Compound  System  Method  Remark  Energy of the molecule beside the bond before it reacts (relative to the free gas and the empty glass) [eV]
a-MgSiO3  reaction Si-O + H2 → Si-H + H-O of one molecule with one Si-O bond, at one 1.62 Å bond picked for a low product, with the attacked Si bonded to 4 O, and the leaving O to 1 Si and 2 Mg at angles of 91° and 170° to the bond  rev-vdW-DF2 on r2SCAN+rVV10 geometries  not checked against measurements; a learned potential made the glass; other bonds change too; the search is unsure in glasses with a metal  0.56